Simulation summary

At the r²SCAN level, ScZrCo4 in F-43m shows a plasma frequency ω_p of 3.53 eV, an rms Fermi velocity ⟨v_F²⟩^(1/2) of 2.86 ×10⁵ m/s, a ρ_0 × λ of 12.7 ×10⁻¹⁶ Ω m² and a spin polarisation of the current of 38 %.